We ran DFT (PBEsol) on boron arsenide (BAs) (F-43m, No. 216) (constant hydrostatic P = 4 GPa, tension ∥ [100], other σij relaxed, σ and ε referenced to the state under P alone) (remark: not checked against measurements) and found that its theoretical tensile strength, taken at the first true-stress peak is 55.6 GPa and its ε_eng at peak tensile stress is 30 %. When an ordered alloy with Y on 1 of 8 In sites in InP (F-43m) (neutral In7YP8 cell of symmetry F-43m, in tension along [111], other stresses relaxed) is calculated with HSE06 on r²SCAN geometries (remark: not checked against measurements; earlier instabilities weren't tested), the ideal tensile strength estimated at the r2SCAN peak strain is 10.7 GPa. When dinickel silicide (Ni2Si) (Pnma, No. 62) (Co2Si-type, b < a < c, uniaxial tension along [001], all other stress components relaxed) is calculated with r2SCAN meta-GGA (remark: this method missed its lab check), the theoretical tensile strength, taken at the first true-stress peak is 16.2 GPa and the ratio of theoretical strength to Young's modulus (σth/E) is 0.064. When an ordered alloy with osmium at a site fraction x = 1/16 on the copper sublattice of copper (Cu) (Fm-3m, No. 225) (charge-neutral Cu15Os supercell (Im-3m) under uniaxial tensile stress along [110]) is calculated with RPBE (remark: not checked against measurements; earlier instabilities weren't tested), the theoretical tensile strength, taken at the first true-stress peak is 4.43 GPa and the ε_eng at peak tensile stress is 7.5 %.